{"compound": "iridium monosilicide", "space_group": "Pnma", "system": "substitutional In impurity at the Si site (In(Si)), rich limits from the elemental reference phases or the onset of spontaneous vacancy formation, neglecting secondary compound phases", "method": "PBEsol on r²SCAN geometries", "remark": "not checked against measurements", "solution energy (Ir-rich, In from bulk In) [eV]": 0.56, "solution energy (Si-rich, In from bulk In) [eV]": 2.02}
{"compound": "α-aluminium oxide", "system": "substitutional Ca impurity at the Al site paired with a substitutional C impurity at the Al site (Ca(Al)–C(Al)), charge +1, spin 1/2, about C1 symmetry, nucleus: O with 3 Al at 1.78 to 1.94 Å, 2.2 Å from the atom with the most spin", "method": "DFT-HSE06", "remark": "a lower, rearranged state exists", "isotropic ¹⁷O hyperfine coupling a [MHz]": -66.3, "axial ¹⁷O hyperfine coupling b (A∥ = a + 2b) [MHz]": -41.0, "quadrupole coupling eQVzz/h of ¹⁷O [MHz]": 5.92, "field-gradient asymmetry η": 0.65, "net spin on the atom (in its Voronoi cell) [electrons]": 0.244, "net s spin on the atom (in its PAW sphere) [electrons]": 0.010}
{"compound": "trigonal Te", "space_group": "P3121", "system": "interstitial Ru", "method": "DD-RSH-CAM", "remark": "an unsure finite-size correction; a lower state may be missing; spin-orbit coupling matters here, and is left out; less sure for a partly filled d or f shell; a charge may not be stable; this method missed its lab check", "transition level below conduction band (+1/0) [eV]": 0.23, "transition level below conduction band (0/-1) [eV]": 0.01}
{"compound": "the aqueous cleavage of the Ge-O bond of Ge(OH)3-OGe(OH)3 (a cluster model of GeO2) by F⁻", "system": "6 further explicit waters, etchant at 1 mol/L, associative path", "method": "PBE0-D3(BJ)/SMD//B3LYP-D4", "remark": "this method missed its lab check", "Gibbs energy of the reactant complex relative to the separated reactants (25 °C) [kJ/mol]": -13.6, "Gibbs energy of the first transition state relative to the separated reactants (Ge-F forms, 25 °C) [kJ/mol]": 8.9, "Gibbs energy of the intermediate relative to the separated reactants (adduct, 25 °C) [kJ/mol]": -15.7, "Gibbs energy of the second transition state relative to the separated reactants (Ge-O breaks, 25 °C) [kJ/mol]": 31.2, "Gibbs energy of the product complex relative to the separated reactants (25 °C) [kJ/mol]": -0.5}
{"compound": "bare monoclinic ZrO2(-111)", "system": "C atom (bonded to N and 2 C; one of 2 alike) of intact adsorbed benzotriazole, coverage 0.75 per nm²", "method": "PBEsol ΔSCF on r²SCAN+rVV10 geometries", "remark": "its lab check passed, but had no case like this", "core-level C 1s binding energy (from the vacuum level of the adsorbate-free surface, calibrated to one measured line) [eV]": 291.79}
{"compound": "hydrogenated amorphous carbon (a-C:H) with 36% H (modelled as C96H54)", "system": "reaction C=C + HCl → C(Cl)-CH of one molecule with one C=C bond, at one 1.34 Å bond picked for a low transition state, with the attacked C bonded to 3 C, and the double bond's other C to 1 H and 2 C at angles of 110° and 126° to the bond, before the molecule comes", "method": "r²SCAN+rVV10", "remark": "the glass is a bond-switching model", "Bader charge of the attacked C [e]": -0.16, "Bader charge of the double bond's other C [e]": 0.08}
{"compound": "InGaZnO4 (amorphous)", "system": "reaction Zn-O + HCl → Zn-Cl + H-O of one molecule with one Zn-O bond, for one 1.95 Å bond taken as typical, with O (coordinated to 2 Zn and 2 In, at 93°, 93° and 127° to the bond) displaced from the attacked Zn (4-fold coordinated by O)", "method": "rev-vdW-DF2 on r²SCAN+rVV10 geometries", "remark": "the same calculation in r2SCAN+rVV10 missed its lab check on reaction energies; a learned potential made the glass; other bonds change too; the search is unsure in glasses with a metal; the molecule falls apart with no barrier; the attacked bond doesn't fully break", "reaction energy (from the free gas and the empty glass, negative if favourable) [eV]": 1.37}
{"compound": "zinc-blende GaAs", "space_group": "F-43m", "system": "N on As's site next to O on As's site, charge 0, spin 1/2, about Cs symmetry, nucleus: Ga with 4 As at 2.45 to 2.46 Å, 4.06 Å from the atom with the most spin, mean of 2 alike", "method": "PBEsol on HSE06 geometries", "remark": "this charge is never the stable one", "net spin on the atom (in its Voronoi cell) [electrons]": 0.022}
{"compound": "initially clean Cu(111) with 9.1 Cl atoms added per nm²", "system": "recoil ejection of CuCl from the surface, outward normal recoil on the CuCl moiety as a whole, bridging ligands shared with neighbours included, surface coordination 9 Cu-Cu/2 Cu-Cl/2 Cl-Cu, Cu 1.60 Å down from the highest atom, 0.66 nm² surface cell, 0 K, 5.297 eV, one trajectory", "method": "r²SCAN molecular dynamics", "rise of the CuCl (at 150.13 fs) [Å]": 3.56, "rise of the CuCl (at 181.39 fs) [Å]": 4.04, "rise of the CuCl (at 221.58 fs) [Å]": 4.53, "rise of the CuCl (at 270.7 fs) [Å]": 5.00}
{"compound": "bare NiAl(110)", "system": "ordered monolayer of the thiol C10H5F17S (R-SH → RS* + ½ H2, R = 1H,1H,2H,2H-perfluorodecyl), 2.89 molecules per nm², 1 per cell", "method": "optB88-vdW on rev-vdW-DF2 geometries", "remark": "not checked against measurements", "reaction energy per molecule (from the uncoated surface and the gas, negative if favourable) [eV]": -2.21}
{"compound": "dangling bond on a Ge atom back-bonded to two Ge and one Si, near the interface between SiO2 and unstrained Si0.25Ge0.75(001)", "system": "0.5 Å into the Si0.25Ge0.75 from interface 2, total charge 0, reaction: Ge• + HF → Ge-F + H", "method": "DFT-HSE06", "remark": "one path at one site in one model; the released atom ends up bonded, not free; not checked against measurements", "energy of the initial state relative to the neutral dangling bond alone and HF in the gas [eV]": 0.03, "energy of the transition state relative to the neutral dangling bond alone and HF in the gas [eV]": 1.29, "energy of the final state relative to the neutral dangling bond alone and HF in the gas [eV]": -0.08}
{"compound": "adsorbed SiH3 on tetragonal WSi2(112) (Si termination, 14.5 O/nm² preadsorbed)", "system": "lateral cell area: 1.24 nm²", "method": "rev-vdW-DF2", "remark": "the surface itself rearranges; the layer has a lower arrangement that the search missed; may include a further rebuilding of the surface", "net Bader charge on the adsorbate [e]": 0.11, "work function change on adsorption [eV]": -0.10, "highest harmonic wavenumber of the adsorbate [cm-1]": 2173}
{"compound": "4H-silicon carbide", "system": "substitutional vanadium impurity at the Si site paired with a Si antisite on the C site, 4H polytype, charge -1, spin 1, on the quasi-cubic site of C and the quasi-cubic site of Si, about C3v symmetry, nucleus: Si with 4 C at 1.89 to 1.91 Å, 4.33 Å from the atom with the most spin", "method": "r²SCAN on HSE06 geometries", "net spin on the atom (in its Voronoi cell) [electrons]": 0.006}
{"compound": "(010) β-Ga2O3 hydroxylated to 5.8 bridging and 5.8 terminal OH/nm²", "system": "surface Ga atom (bonded to 5 O; 1.6 Å below the adsorbate-free surface's top heavy atom) beside the adsorbed product of the step O-H* + Si2Cl6 → O-Si(SiCl3)Cl2* + HCl (SiCl3 = trichlorosilyl), adsorbed at an areal density of 0.73/nm²", "method": "r²SCAN ΔSCF on r²SCAN+rVV10 geometries", "remark": "its lab check passed, but had no case like this; its calibration, in a metal, may not carry over; the product may have lower forms", "core-level Ga 2p3/2 binding energy (from the vacuum level of the adsorbate-free surface, calibrated to one measured line) [eV]": 1122.82}
{"compound": "amorphous GeS2", "system": "reaction Ge-S + HCl → Ge-Cl + H-S of one molecule with one Ge-S bond, at one 2.21 Å bond picked as typical, with the attacked Ge bonded to 4 S, and the leaving S to 2 Ge at an angle of 98° to the bond", "method": "PBE0-D3(BJ) on r²SCAN+rVV10 geometries", "remark": "a learned potential made the glass", "computed gap of the cell at Γ (before the molecule comes) [eV]": 2.79, "computed gap of the cell at Γ (with the molecule beside it, before it reacts) [eV]": 2.75, "computed gap of the cell at Γ (in the product) [eV]": 2.66}
{"compound": "single chromium adatom at an A-type step, with its square microfacet, on Ru(0001)", "method": "RPBE", "remark": "the same calculation in r2SCAN+rVV10 missed its lab check on barriers; functionals disagree on its spin", "hopping barrier on the upper terrace [eV]": 0.208, "hopping barrier along the step's foot [eV]": 0.520, "barrier for descending the step by a hop, from its upper edge [eV]": 0.425, "Ehrlich-Schwoebel barrier by a hop (descent saddle less terrace saddle) [eV]": 0.399, "barrier for descending the step by exchange, from its upper edge [eV]": 0.470, "Ehrlich-Schwoebel barrier by exchange (descent saddle less terrace saddle) [eV]": 0.444}
{"compound": "bare Ir(111)", "system": "C atom (in C5H7CuO2; bonded to O and 2 C; one of 2 alike) of the adsorbed product of the step Cu(acac)2 → Cu(acac)* + acac*, coverage 0.98 per nm²", "method": "r²SCAN on r²SCAN+rVV10 geometries", "remark": "the product may have lower forms; a charge-transfer final state, so the main line may lie higher", "Bader charge of C (with the core hole, counting its charge) [e]": -0.39, "adsorbate's gain of Bader electrons with the core hole (which overstates the charge transfer)": 0.87}
{"compound": "amorphous oxide of Ga and Zn in the atomic ratio 1:1", "system": "O atom (of a hydroxyl; neighbours Ga at 1.89 Å (which has 4 O), Ga at 1.92 Å (4 O); H at 0.982 Å; 0.98 Å from the defect) at interstitial H (charge +1; as a hydroxyl; nearest metals Ga at 2.4 Å, Ga at 2.5 Å, Ga at 2.6 Å, Zn at 2.9 Å and Zn at 3.1 Å)", "method": "LAK ΔSCF on r²SCAN geometries", "remark": "a learned potential made the glass; includes a lasting rearrangement of the glass; without the cell's charged background, about 0.2 eV higher per unit of positive charge", "core-level O 1s binding-energy shift (relative to its element's mean in the defect-free film) [eV]": 2.01}
{"compound": "bare GaN(10-10)", "system": "N atom (bonded to 2 C and Sn; one of 2 alike) of intact adsorbed Sn(NMe2)4, coverage 1.01 per nm²", "method": "r²SCAN+rVV10", "shortest bond length N-C [Å]": 1.44, "longest bond length N-C [Å]": 1.45, "bond length N-Sn [Å]": 2.04, "height above the adsorbate-free surface's top heavy atom [Å]": 3.6}
{"compound": "amorphous oxide of In and Ga in the atomic ratio 2:1", "system": "O atom (bonded to 3 In and 1 Ga at 1.90 to 2.56 Å), pristine structure from quench run 3", "method": "DFT-r2SCAN", "remark": "such values missed their lab check; a learned potential made the glass", "quadrupole coupling C_Q of ¹⁷O [MHz]": 3.09, "field-gradient asymmetry η": 0.52}
{"compound": "intermediate in the aqueous cleavage of the In-N bond of InF2(H2O)-NHIn(OH)2(H2O) (a cluster model of InN) by H2O2 (keeping its O-O bond)", "system": "3 further explicit waters, etchant at 1 mol/L, a path on which the metal first binds the new group; at this point: with the bond whole and a new group other than water on the metal", "method": "B3LYP-D4/C-PCM", "In-N distance (bond to the leaving group) [Å]": 2.202}
{"compound": "CHC(O)CHC(O)O adsorbate on Rh(100)", "method": "rev-vdW-DF2", "remark": "this method missed its lab check", "formation energy (against CH4(g), H2O(g) and H2(g)) [eV]": 4.65}
{"compound": "gaseous Al(iPr)Cl", "system": "name: chloro(isopropyl)aluminium", "method": "G0W0@ωB97X-D3(BJ)//ωB97X-D3(BJ)", "remark": "not checked against measurements", "binding energy of occupied level 7 (counted from the highest, with levels of like energy grouped) [eV]": 13.6, "binding energy of occupied level 8 (counted from the highest, with levels of like energy grouped) [eV]": 13.9, "binding energy of occupied level 9 (counted from the highest, with levels of like energy grouped) [eV]": 13.9, "binding energy of occupied level 10 (counted from the highest, with levels of like energy grouped) [eV]": 14.3, "binding energy of occupied level 11 (counted from the highest, with levels of like energy grouped) [eV]": 15.4, "binding energy of occupied level 12 (counted from the highest, with levels of like energy grouped) [eV]": 15.8}
{"compound": "free-standing (010) slab of antipolar orthorhombic (Pbca) HfO2 with 6 cation layers", "system": "indices for (a, b, c) = (10.0, 5.2, 5.0) Å, 2 H2O(ads) per 50 Å² on each side", "method": "LDA on r²SCAN+rVV10 geometries", "remark": "the same calculation in r2SCAN+rVV10 missed its lab check; the bare film is only metastable", "energy change from the bare film (per H2O taken up, negative if favorable) [eV]": -2.621}
{"compound": "magnesium at the coincidence-lattice interface of rhodium (111) with the (0001) face of β-phase Si3N4", "system": "one solute atom per 1.56 nm², with Si3N4 strained 2% and 2% to fit a 25:3 surface-cell match at 30° rotation", "method": "DFT-r2SCAN", "remark": "this method missed its lab check; an idealized interface, with no sites tried inside the Si3N4; the host has moments that may be an artifact; the fracture surfaces are metastable", "Rice-Wang change in the work of separation per solute atom (negative if embrittling) (solute on the Rh fracture surface) [eV]": 0.19, "change in the work of separation per area (solute on the Rh fracture surface) [J/m²]": 0.02}
{"compound": "purple gold", "space_group": "Fm-3m", "system": "Cd in solid solution, rich limits from the elemental reference phases or the onset of spontaneous vacancy formation, neglecting secondary compound phases", "method": "optB86b-vdW on r²SCAN geometries", "remark": "the same calculation in r2SCAN missed its lab check", "equilibrium activation energy of diffusion by Al vacancies, from its most stable site (Au-rich) [eV]": 1.93, "equilibrium activation energy of diffusion by Al vacancies, from its most stable site (Al-rich) [eV]": 2.59}
{"compound": "amorphous In-Ga-Zn-O (In:Ga:Zn = 1:2:1)", "system": "O atom (bonded to 2 In, 1 Ga and 1 Zn; 3.54 Å from the defect) at interstitial H (charge -1; as H on metal; nearest metals Ga at 1.6 Å, Ga at 2.7 Å, Zn at 2.7 Å, Zn at 3.0 Å and Zn at 3.3 Å)", "method": "HSE06 on r²SCAN geometries", "remark": "such values missed their lab check; a learned potential made the glass; usually not the lowest form at this charge", "quadrupole coupling C_Q of ¹⁷O [MHz]": 4.62}
{"compound": "amorphous In-Ga-Zn oxide (In:Ga:Zn = 2:3:1)", "system": "In atom (bonded to 6 O; 3.29 Å from the defect) at interstitial H (charge -1; as H on metal; nearest metals Zn at 1.7 Å, Ga at 2.0 Å, In at 2.2 Å, In at 2.3 Å and Zn at 2.9 Å)", "method": "LAK on r²SCAN geometries", "remark": "such values missed their lab check, which had only other elements; a learned potential made the glass; usually not the lowest form at this charge", "quadrupole coupling C_Q of ¹¹⁵In [MHz]": 181}
{"compound": "Ni(111) with 1.2×10¹⁴ cm⁻² I adsorbed on the terrace", "system": "etch step *Ni + *I → NiI(g) (the Ni is an adatom, and takes I from the terrace), A = 0.83 nm² per surface cell", "method": "r²SCAN+rVV10", "zero-point correction to the activation barrier [eV]": -0.01}
{"compound": "perovskite-type SrZrO3 co-doped on the Sr sublattice with 1 Bi and 1 Li per 8 formula units", "system": "most stable configuration found, fully relaxed, Pm symmetry, pseudocubic a ≤ b ≤ c, clamped single-domain values at 0 K", "method": "r²SCAN+rVV10 with PBEsol's Born charges and ε∞", "remark": "this method missed its lab check; another form of the cell is lower in this method; the cell is polar, so this may be a frozen ferroelectric's response", "lowest principal static permittivity": 33.3, "middle principal static permittivity": 34.4, "highest principal static permittivity": 49.4}
{"compound": "CaMgSi2O6 (amorphous)", "system": "reaction Si-O + HF → Si-F + H-O of one molecule with one Si-O bond, for cleavage of one typical Si–O bond of length 1.67 Å, Si center bound to 4 O, departing O bound to 2 Si and 1 Ca, angles at O of 88° and 111° to the bond", "method": "r²SCAN+rVV10", "remark": "barely checked against measurements; a learned potential made the glass; other bonds change too; probably about 0.2 eV too low, to judge by coupled cluster on molecules; the search is unsure in glasses with a metal; includes the molecule's move from another atom, where it may react more easily", "activation barrier (from the molecule's lowest state beside the bond) [eV]": 1.22}
{"compound": "MoO2Br2 on Si-terminated Mo3Si(110) with 8.9 preadsorbed Si atoms per nm²", "system": "lateral cell area: 1.35 nm²", "method": "RPBE//rev-vdW-DF2", "remark": "the same calculation in rev-vdW-DF2 missed its lab check on clean surfaces", "adsorption energy (negative if bound) [eV]": -0.91}